| compound | system | method | effective number of nearest neighbors of Nb | d_mean(Nb), bond length [Å] | effective number of nearest neighbors of Hf | d_mean(Hf), bond length [Å] | effective number of nearest neighbors of Ca | d_mean(Ca), bond length [Å] |
|---|---|---|---|---|---|---|---|---|
| antipolar o-HfO2 (Pbca) with 3.12% of cation sites occupied by Ca and 6.25% by Nb | fully relaxed, single Hf29Nb2CaO64 SQS | r²SCAN+rVV10 | 6.6 | 2.049 | 6.8 | 2.132 | 6.8 | 2.294 |